crystal & system & functional & separation of copper from its 2nd nearest neighbouring zinc atom [angstrom] & bond-stretching force constant between copper and its 2nd closest zinc atom [eV/Å²] \\
\hline
wurtzite ZnO & copper at an interstitial site, q = +1 & HSE06 & 2.40 & 4.5 \\